First-principles data

We ran r2SCAN-D4/SMD//B3LYP-D4 on cleavage of the Si–C bond in SiF3-CH3, a molecular model of low-k organosilicate glass, by aqueous H3PO4 (3 additional explicit H₂O, etchant at 1 mol L⁻¹, associative reaction path) (remark: this method missed its lab check) and found that its Gibbs energy of the addition intermediate at 25 °C measured from the isolated reactants is 29.9 kJ mol⁻¹.

When the Si-H cleavage reaction between the F⁻ anion and silicon in aqueous media (cluster model: SiH(SiH3)2-H) (no further explicit waters, etchant at 1 mol/L, associative path) is calculated with PBE0-D3(BJ)/SMD//B3LYP-D4 (remark: this method missed its lab check; with so few waters the separated reactants lie too high, so the etchant seems too reactive), the Gibbs energy of the addition intermediate at 25 °C measured from the isolated reactants is -24.7 kJ mol⁻¹ and the Gibbs energy ΔG of the post-reactive complex relative to the reactants at infinite separation (25 °C) is 71.3 kJ mol⁻¹.

When H3O⁺-assisted hydrolysis of Ga(OH)2(H2O)–SbH2 (a cluster mimicking GaSb) at the Ga–Sb bond in water (3 additional explicit water molecules, 1 M etchant, hydrolysis) is calculated with ωB97M-V/C-PCM//B3LYP-D4 (remark: this method missed its lab check; includes the metal's uptake of water; the metal may hold too few waters), the Gibbs energy of the reaction intermediate referenced to the infinitely separated reactants (bond still intact, nothing newly coordinated to the metal except water, 25 °C) is 44.4 kJ mol⁻¹ and the Gibbs energy ΔG of the post-reactive complex relative to the reactants at infinite separation (25 °C) is 20.7 kJ mol⁻¹.

When the Si–O bond-breaking reaction between the F⁻ ion and Si(OH)2F-OH under aqueous conditions (3 additional explicit H₂O, etchant at 1 mol L⁻¹, associative reaction path) is calculated with r2SCAN-D4/SMD//B3LYP-D4 (remark: this method missed its lab check), the Gibbs energy of the addition intermediate at 25 °C measured from the isolated reactants is -1.7 kJ mol⁻¹ and the Gibbs energy ΔG of the post-reactive complex relative to the reactants at infinite separation (25 °C) is 10.0 kJ mol⁻¹.